We ran DFT (r2SCAN) on As-site C in Al8SbAs7 (space group #216) (ordered alloy, 24g Wyckoff site, 4-fold Al coordination, average bond length 2.47 Å) and found that its QTAIM charge of the C atom with the defect in the -1 charge state is -2.91 e.